Calculated properties

HSE06 + transition-state theory with a kT/h prefactor predicts that a near-interface Si dangling-bond defect backed by one N and two C at nitrided SiO₂ on 4H-SiC(112̄0) (0.6 Å into the 4H-SiC from interface 2, total charge 0, reaction: Si-H + H′2 → Si-H′ + HH′) (remark: one path at one site in one model; this method missed its lab check) has a log10 of the ZPE-corrected forward rate constant in s⁻¹ at 125 °C of -13.1, a log10 of the ZPE-corrected forward rate constant in s⁻¹ at 400 °C of -2.3, a log10 of the ZPE-corrected reverse rate constant in s⁻¹ at 125 °C of -20.7 and a log10 of the ZPE-corrected reverse rate constant in s⁻¹ at 400 °C of -6.8.
r2SCAN+rVV10 + transition-state theory with a kT/h prefactor gives a regular Si-Si bond site near the interface in model 2 of the SiO2/Si(001) stack (1.9 Å into the Si from interface 1, total charge 0, reaction: Si-Si + H2 → Si-H + H-Si) (remark: one path at one site in one model; not checked against measurements) a log10 of the ZPE-corrected forward rate constant in s⁻¹ at 125 °C of -10.0, a log10 of the ZPE-corrected forward rate constant in s⁻¹ at 400 °C of -0.4, a log10 of the ZPE-corrected reverse rate constant in s⁻¹ at 125 °C of -9.3 and a log10 of the ZPE-corrected reverse rate constant in s⁻¹ at 400 °C of 0.0.
HISS + transition-state theory with a kT/h prefactor predicts that an O vacancy near the interface of amorphous SiO2 on rutile SnO2(101) (0.3 Å into the rutile SnO2 from interface 1, total charge +1, reaction: H in the O vacancy → the vacancy + H on a nearby anion) (remark: one path at one site in one model; not checked against measurements) has a log10 of the ZPE-corrected forward rate constant in s⁻¹ at 125 °C of 0.3 and a log10 of the ZPE-corrected forward rate constant in s⁻¹ at 400 °C of 5.7.
RPBE + transition-state theory with a kT/h prefactor gives an O dangling bond (backed by three Hf) near the interface of amorphous HfO2 on monolayer MoS2 (1.8 Å into the amorphous HfO2 from interface 1, total charge 0, reaction: O-H + H′2 → O-H′ + HH′) (remark: one path at one site in one model; not checked against measurements) a log10 of the ZPE-corrected forward rate constant in s⁻¹ at 125 °C of -0.4, a log10 of the ZPE-corrected forward rate constant in s⁻¹ at 400 °C of 5.3, a log10 of the ZPE-corrected reverse rate constant in s⁻¹ at 125 °C of 0.7 and a log10 of the ZPE-corrected reverse rate constant in s⁻¹ at 400 °C of 5.9.
LC-ωPBE + transition-state theory with a kT/h prefactor predicts that a Ge dangling bond (backed by three Ge) near the interface of SiO2 on Ge(001) (0.7 Å into the Ge from interface 1, total charge 0, reaction: Ge• + H2 → Ge-H + H) (remark: one path at one site in one model; not checked against measurements) has a log10 of the ZPE-corrected forward rate constant in s⁻¹ at 125 °C of -2.6 and a log10 of the ZPE-corrected forward rate constant in s⁻¹ at 400 °C of 4.0.
r2SCAN+rVV10 + transition-state theory with a kT/h prefactor gives an O vacancy near the interface of SiO2 on Si0.75Ge0.25(001) strained to Si (0.9 Å into the Si0.75Ge0.25 from interface 1, total charge 0, reaction: Si-Si + H2 → Si-H + H-Si) (remark: one path at one site in one model; the reactants have a lower arrangement; not checked against measurements) a log10 of the ZPE-corrected forward rate constant in s⁻¹ at 125 °C of -4.8 and a log10 of the ZPE-corrected forward rate constant in s⁻¹ at 400 °C of 2.7.
HISS + transition-state theory with a kT/h prefactor predicts that O-vacancy defect near the interface between GeO2 and Ge(001) (2.1 Å into the amorphous GeO2 from interface 1, total charge 0, reaction: Ge-Ge + H2 → Ge-H + H-Ge) (remark: one path at one site in one model; may include a change elsewhere in the stack; not checked against measurements) has a log10 of the ZPE-corrected forward rate constant in s⁻¹ at 125 °C of -22.9, a log10 of the ZPE-corrected forward rate constant in s⁻¹ at 400 °C of -8.0, a log10 of the ZPE-corrected reverse rate constant in s⁻¹ at 125 °C of -13.2 and a log10 of the ZPE-corrected reverse rate constant in s⁻¹ at 400 °C of -2.3.
HISS + transition-state theory with a kT/h prefactor predicts that a regular Al-O bond near the interface of Al2O3 on Ga-terminated GaAs(001) (1.2 Å into the amorphous Al2O3 from interface 1, the upper cation-terminated (001) face of GaAs against Al2O3, total charge 0, reaction: Al-O + H2O → Al-OH + H-O) (remark: one path at one site in one model; not checked against measurements) has a log10 of the ZPE-corrected forward rate constant in s⁻¹ at 125 °C of 0.9 and a log10 of the ZPE-corrected forward rate constant in s⁻¹ at 400 °C of 6.0.
HSE06 + transition-state theory with a kT/h prefactor predicts that oxygen vacancy near the a-Al2O3/a-InGaZn4O7 interface (0.7 Å into the amorphous Al2O3 from interface 1, total charge +1, reaction: H in the O vacancy → the vacancy + H on a nearby anion) (remark: one path at one site in one model; not checked against measurements) has a log10 of the ZPE-corrected forward rate constant in s⁻¹ at 125 °C of -8.4 and a log10 of the ZPE-corrected forward rate constant in s⁻¹ at 400 °C of 0.6.
HISS + transition-state theory with a kT/h prefactor predicts that regular Hf–O bond near the interface between amorphous InGaZn4O7 and amorphous HfO2 on top of it (0.9 Å into the amorphous HfO2 from interface 1, total charge 0, reaction: Hf-O + H2 → Hf-H + H-O) (remark: one path at one site in one model; the reactants have a lower arrangement; not checked against measurements) has a log10 of the ZPE-corrected forward rate constant in s⁻¹ at 125 °C of 10.5 and a log10 of the ZPE-corrected forward rate constant in s⁻¹ at 400 °C of 11.7.
r2SCAN + transition-state theory with a kT/h prefactor gives a Si dangling bond (backed by two Si and one Ge, a centre of the Pb family) near the interface of SiO2 on fully strained Si0.5Ge0.5(001) (a∥ = a_Si) (0.9 Å into the Si0.5Ge0.5 from interface 1, total charge 0, reaction: Si• + H2 → Si-H + H) (remark: one path at one site in one model; the released atom ends up bonded, not free; the reactants have a lower arrangement; the same calculation in HSE06 missed its lab check) a log10 of the ZPE-corrected forward rate constant in s⁻¹ at 125 °C of 0.9 and a log10 of the ZPE-corrected forward rate constant in s⁻¹ at 400 °C of 6.1.
r2SCAN+rVV10 + transition-state theory with a kT/h prefactor predicts that missing O atom near the interface of an Al2O3 film on Al0.25Ga0.75N(0001) (0.8 Å into the amorphous Al2O3 from interface 1, the Ga face, (0001), of Al0.25Ga0.75N against Al2O3, total charge 0, reaction: the O vacancy + H2 → 2 H on its cations) (remark: one path at one site in one model; an end point may not be fully relaxed; more than one step, with one saddle converged; not checked against measurements) has a log10 of the ZPE-corrected forward rate constant in s⁻¹ at 125 °C of 7.0 and a log10 of the ZPE-corrected forward rate constant in s⁻¹ at 400 °C of 9.7.
HISS + transition-state theory with a kT/h prefactor predicts that a near-interface N dangling bond back-bonded to two Ga and one Al for Si3N4 on polar Al0.25Ga0.75N faces (1.0 Å into the Al0.25Ga0.75N from interface 2, the N face, (000-1), of Al0.25Ga0.75N against Si3N4, total charge 0, reaction: N-H + H′2 → N-H′ + HH′) (remark: one path at one site in one model; an end point may not be fully relaxed; more than one step, with one saddle converged; not checked against measurements) has a log10 of the ZPE-corrected forward rate constant in s⁻¹ at 125 °C of -8.2 and a log10 of the ZPE-corrected forward rate constant in s⁻¹ at 400 °C of 0.6.
HISS + transition-state theory with a kT/h prefactor predicts that a threefold-coordinated N with a dangling bond (bonded to three Ga) near the Al2O3/GaN(0001) interface (1.1 Å into the GaN from interface 2, the N face, (000-1), of GaN against Al2O3, total charge 0, reaction: among the atoms of N• + H2, a step that breaks N-H and forms N-H) (remark: one path at one site in one model; a more direct path may be much lower; the dangling bond's spin starts on another atom; not checked against measurements) has a log10 of the ZPE-corrected forward rate constant in s⁻¹ at 125 °C of 5.8, a log10 of the ZPE-corrected forward rate constant in s⁻¹ at 400 °C of 9.0, a log10 of the ZPE-corrected reverse rate constant in s⁻¹ at 125 °C of 5.8 and a log10 of the ZPE-corrected reverse rate constant in s⁻¹ at 400 °C of 9.0.
HISS + transition-state theory with a kT/h prefactor predicts that a Si dangling bond (backed by three Si, a centre of the Pb family) near the interface of Si4O5N2 on Si(001) (0.9 Å into the Si from interface 1, total charge 0, reaction: Si-H + HF → Si-F + H2) (remark: one path at one site in one model; the reactants have a lower arrangement; not checked against measurements) has a log10 of the ZPE-corrected forward rate constant in s⁻¹ at 125 °C of -5.3 and a log10 of the ZPE-corrected forward rate constant in s⁻¹ at 400 °C of 2.4.
r2SCAN+rVV10 + transition-state theory with a kT/h prefactor predicts that V_O near the interface of an amorphous Al2O3 layer on bixbyite In2O3(001) (0.1 Å into the bixbyite In2O3 from interface 2, total charge 0, reaction: the O vacancy + H2 → 2 H on its cations) (remark: one path at one site in one model; may include a change elsewhere in the stack; more than one step, with one saddle converged; not checked against measurements) has a log10 of the ZPE-corrected forward rate constant in s⁻¹ at 125 °C of 3.5, a log10 of the ZPE-corrected forward rate constant in s⁻¹ at 400 °C of 7.6, a log10 of the ZPE-corrected reverse rate constant in s⁻¹ at 125 °C of -6.8 and a log10 of the ZPE-corrected reverse rate constant in s⁻¹ at 400 °C of 1.5.
HISS + transition-state theory with a kT/h prefactor gives oxygen vacancy near the a-HfO2/a-InGaZnO4 interface (1.9 Å into the amorphous HfO2 from interface 1, total charge +2, reaction: H in the O vacancy + H on a nearby anion → the vacancy + H2) (remark: one path at one site in one model; the reactants have a lower arrangement; not checked against measurements) a log10 of the ZPE-corrected forward rate constant in s⁻¹ at 125 °C of 7.1 and a log10 of the ZPE-corrected forward rate constant in s⁻¹ at 400 °C of 9.7.
HSE06 + transition-state theory with a kT/h prefactor gives a Ga dangling bond (backed by three N) near the interface of SiO2 on the polar faces of GaN (0.7 Å into the GaN from interface 1, the Ga face, (0001), of GaN against SiO2, total charge 0, reaction: Ga-H → bare Ga + H on a nearby anion) (remark: one path at one site in one model; not checked against measurements) a log10 of the ZPE-corrected forward rate constant in s⁻¹ at 125 °C of -7.8 and a log10 of the ZPE-corrected forward rate constant in s⁻¹ at 400 °C of 0.9.
HSE06 + transition-state theory with a kT/h prefactor gives a Si DB backed by three N atoms near the interface of Si3N4 with the polar faces of GaN (1.0 Å into the amorphous Si3N4 from interface 2, the N face, (000-1), of GaN against Si3N4, total charge 0, reaction: Si• + H2O → Si-OH + H) (remark: one path at one site in one model; the released atom ends up bonded, not free; not checked against measurements) a log10 of the ZPE-corrected forward rate constant in s⁻¹ at 125 °C of 9.1 and a log10 of the ZPE-corrected forward rate constant in s⁻¹ at 400 °C of 10.9.
HISS + transition-state theory with a kT/h prefactor predicts that an O vacancy near the interface of HfO2/SiO2 on Si(110) (0.3 Å into the amorphous SiO2 from interface 1, the upper (110) face of Si against SiO2, total charge 0, reaction: Si-Si + H2 → Si-H + H-Si) (remark: one path at one site in one model; not checked against measurements) has a log10 of the ZPE-corrected forward rate constant in s⁻¹ at 125 °C of -2.0, a log10 of the ZPE-corrected forward rate constant in s⁻¹ at 400 °C of 4.3, a log10 of the ZPE-corrected reverse rate constant in s⁻¹ at 125 °C of -19.2 and a log10 of the ZPE-corrected reverse rate constant in s⁻¹ at 400 °C of -5.9.
LC-ωPBE + transition-state theory with a kT/h prefactor gives a •N=Si2 center near the interface of Si3N4 on Si(001) (0.5 Å into the amorphous Si3N4 from interface 2, total charge 0, reaction: N• + H2 → N-H + H) (remark: one path at one site in one model; the released atom ends up bonded, not free; a carrier stays in the bands, so the reacting atoms have another charge; not checked against measurements) a log10 of the ZPE-corrected forward rate constant in s⁻¹ at 125 °C of 9.5, a log10 of the ZPE-corrected forward rate constant in s⁻¹ at 400 °C of 11.1, a log10 of the ZPE-corrected reverse rate constant in s⁻¹ at 125 °C of -8.6 and a log10 of the ZPE-corrected reverse rate constant in s⁻¹ at 400 °C of 0.4.
r2SCAN + transition-state theory with a kT/h prefactor gives oxygen vacancy near the a-HfO2/a-In3GaZn2O8 interface (2.9 Å into the amorphous In3GaZn2O8 from interface 1, total charge +2, reaction: H in the O vacancy + H on a nearby anion → the vacancy + H2) (remark: one path at one site in one model; an end point may not be fully relaxed; more than one step, with one saddle converged; not checked against measurements) a log10 of the ZPE-corrected forward rate constant in s⁻¹ at 125 °C of 5.2, a log10 of the ZPE-corrected forward rate constant in s⁻¹ at 400 °C of 8.6, a log10 of the ZPE-corrected reverse rate constant in s⁻¹ at 125 °C of 7.6 and a log10 of the ZPE-corrected reverse rate constant in s⁻¹ at 400 °C of 10.0.
r2SCAN+rVV10 + transition-state theory with a kT/h prefactor predicts that dangling bond on a silicon atom with two Si and one O nearest neighbors, in the vicinity of the HfO2/Si(001) interface (0.4 Å into the Si from interface 1, the upper (001) face of Si against HfO2, total charge 0, reaction: Si• + H2O → Si-OH + H) (remark: one path at one site in one model; the released atom ends up bonded, not free; not checked against measurements) has a log10 of the ZPE-corrected forward rate constant in s⁻¹ at 125 °C of -1.9, a log10 of the ZPE-corrected forward rate constant in s⁻¹ at 400 °C of 4.4, a log10 of the ZPE-corrected reverse rate constant in s⁻¹ at 125 °C of -7.1 and a log10 of the ZPE-corrected reverse rate constant in s⁻¹ at 400 °C of 1.3.
HSE06 + transition-state theory with a kT/h prefactor predicts that three-coordinated Si defect (2 × N, 1 × O neighbors) near the interface of Si(001) with Si2N2O (3.5 Å into the amorphous Si2N2O from interface 1, total charge 0, reaction: Si• + HF → Si-F + H) (remark: one path at one site in one model; the released atom ends up bonded, not free; an end point may not be fully relaxed; not checked against measurements) has a log10 of the ZPE-corrected forward rate constant in s⁻¹ at 125 °C of 2.7, a log10 of the ZPE-corrected forward rate constant in s⁻¹ at 400 °C of 7.1, a log10 of the ZPE-corrected reverse rate constant in s⁻¹ at 125 °C of -6.0 and a log10 of the ZPE-corrected reverse rate constant in s⁻¹ at 400 °C of 2.0.